formula, space group, system, theory, remark, result
Ru, P63/mmc, "cleavage through a sheet of Be on Ru sites in the (0001) plane, 3.95 Be per nm² or 1 per 4 primitive cells of the plane, neutral cell, cut between atomic planes 2.13 Å apart", RPBE on rescaled r2SCAN geometries, not checked against measurements, relaxed work of separation (both faces together) 4.44 J/m²
TiN, Fm-3m, "cleavage on the (110) plane, cut between atomic planes 1.50 Å apart, with Ti and N outermost on both sides", r2SCAN+rVV10 on r2SCAN geometries, not checked against measurements; r2SCAN probably overstates the clean faces' magnetism, "relaxed work of separation (both faces together, in the 1×1 cell) 6.59 J/m²; rigid work of separation (both faces together, unrelaxed) 7.25 J/m²; peak traction (in rigid separation, estimated at r2SCAN's peak opening) 48.9 GPa"
Cu, Fm-3m, "cleavage through a sheet of interstitial H in the (111) plane, 18.09 H per nm² or 1 per primitive cell of the plane, neutral cell, cut between atomic planes 2.06 Å apart", RPBE on rescaled r2SCAN geometries, not checked against measurements, relaxed work of separation (both faces together) 0.723 J/m²
Co, P63/mmc, "cleavage through a sheet of In on Co sites in the (0001) plane, 4.78 In per nm² or 1 per 4 primitive cells of the plane, neutral cell, cut between atomic planes 1.98 Å apart", PBEsol, not checked against measurements, relaxed work of separation (both faces together) 3.32 J/m²
CoSi2, Fm-3m, "cleavage fracture on (311) planes, fluorite structure, cleaved between atomic planes 0.40 Å apart, one face Co-terminated and the other Si-terminated", r2SCAN, not checked against measurements; may be of another magnetic state; r2SCAN probably overstates the clean faces' magnetism, "relaxed work of separation (both faces together, in the 1×1 cell) 4.38 J/m²; rigid work of separation (both faces together, unrelaxed) 4.85 J/m²; peak traction (in rigid separation) 31.4 GPa; opening at the peak traction 0.51 Å; rigid work of separation per broken bond 0.64 eV"
TaN, P-6m2, "cleavage fracture on (11-20) planes, structure type WC, stepped cleavage surfaces, lateral cell size 2.88 × 10.17 Å", RPBE on rescaled r2SCAN geometries, not checked against measurements, "relaxed work of separation (both faces together, for the lowest structure found in r2SCAN) 5.09 J/m²"
TiC, Fm-3m, "cleavage on the (311) plane, cut between atomic planes 0.65 Å apart, with C outermost on one side and Ti on the other", r2SCAN+rVV10 on r2SCAN geometries, not checked against measurements; may depend on the slab's thickness; r2SCAN probably overstates the clean faces' magnetism, "relaxed work of separation (both faces together, in the 1×1 cell) 6.88 J/m²"
LiNbO3, R3c, "cleavage fracture on (01-12) planes, structure type: LiNbO3, bulk layer spacing at the cut: 0.98 Å, terminations of the two faces: Li/O", HSE06 on r2SCAN geometries, not checked against measurements; may depend on the slab's thickness, "relaxed work of separation (both faces together, in the 1×1 cell) 1.569 J/m²"
MoSi2, I4/mmm, "cleavage fracture on (100) planes, C11b, Mo–Si/Mo–Si cleavage, interplanar distance 1.60 Å at the cut", r2SCAN+rVV10 on r2SCAN geometries, not checked against measurements, "relaxed work of separation (both faces together, in the 1×1 cell) 6.21 J/m²; rigid work of separation (both faces together, unrelaxed) 6.50 J/m²; peak traction (in rigid separation, estimated at r2SCAN's peak opening) 43.8 GPa"
TiSi2, Fddd, "cleavage fracture on (011) planes, C54 cell with b < a < c, bulk layer spacing d = 2.08 Å at the cleavage plane, two mixed Ti–Si surfaces", PBEsol on rescaled r2SCAN geometries, not checked against measurements; may be of another magnetic state, "relaxed work of separation (both faces together, in the 1×1 cell) 4.22 J/m²; rigid work of separation (both faces together, unrelaxed) 4.47 J/m²; peak traction (in rigid separation, estimated at r2SCAN's peak opening) 32.8 GPa"
MgO, Fm-3m, "cleavage on the (100) plane, cut between atomic planes 2.10 Å apart, with Mg and O outermost on both sides", r2SCAN, not checked against measurements, "relaxed work of separation (both faces together, in the 1×1 cell) 2.21 J/m²; rigid work of separation (both faces together, unrelaxed) 2.25 J/m²; peak traction (in rigid separation) 19.9 GPa; opening at the peak traction 0.38 Å; rigid work of separation per broken bond 0.62 eV"
Rh, Fm-3m, "cleavage fracture on (111) planes, bulk interplanar distance at the cut d = 2.19 Å", r2SCAN+rVV10 on r2SCAN geometries, not checked against measurements, "relaxed work of separation (both faces together, in the 1×1 cell) 5.31 J/m²; rigid work of separation (both faces together, unrelaxed) 5.38 J/m²; peak traction (in rigid separation, estimated at r2SCAN's peak opening) 37.1 GPa"
Al, Fm-3m, "(111) cleavage through a layer of substitutional Pb on Al sites, 3.63 Pb atoms/nm² (1 per 4 primitive surface cells), charge-neutral supercell, cleaved between atomic layers 2.30 Å apart", RPBE on rescaled r2SCAN geometries, not checked against measurements, relaxed work of separation (both faces together) 0.434 J/m²
TiO2, P42/mnm, "cleavage fracture on (110) planes, structure type: rutile, bulk interlayer distance at the cut: 0.71 Å, termination: O on each side", r2SCAN, not checked against measurements; may depend on the slab's thickness, "relaxed work of separation (both faces together, in the 1×1 cell) 1.572 J/m²"
RhAl, Pm-3m, "cleavage fracture on (110) planes, separated between two adjacent mixed Rh–Al layers, originally 2.10 Å apart", r2SCAN, not checked against measurements, "relaxed work of separation (both faces together, in the 1×1 cell) 4.00 J/m²; rigid work of separation (both faces together, unrelaxed) 4.24 J/m²; peak traction (in rigid separation) 30.8 GPa; opening at the peak traction 0.5 Å; rigid work of separation per broken bond 0.41 eV"
La2O3, P-3m1, "cleavage fracture on (0001) planes, A-type structure, cut between atomic planes 1.79 Å apart, with O outermost on both sides", PBEsol on rescaled r2SCAN geometries, not checked against measurements, "relaxed work of separation (both faces together, in the 1×1 cell) 1.535 J/m²; rigid work of separation (both faces together, unrelaxed) 1.554 J/m²; peak traction (in rigid separation, estimated at r2SCAN's peak opening) 13.8 GPa"